First-principles data

Crystal  Symmetry  System  Theory  Result
InSbNi$_{2}$O$_{6}$  R3  +2% biaxial strain parallel to (0001), zero out-of-plane strain  DFT (PBEsol)  mean distance to the nearest neighbour 2.049 Å; shortest distance from O to its first shell of neighbours 2.023 Å; longest distance from O to its first shell of neighbours 2.292 Å
Au$_{3}$In$_{2}$Ag  C2/m  -  WC  density of states within about 0.2 eV of the Fermi level 0.284 states/eV per atom
γ-indium(II) selenide  R3m  at a pressure of 3 GPa  vdW-DF2  lowest optical phonon at the zone centre (negative if imaginary) 40.29 cm⁻¹
Pb2ZrSiO6  Amm2  -  MACE-MPA-0 (machine-learned potential)  bulk modulus 81 GPa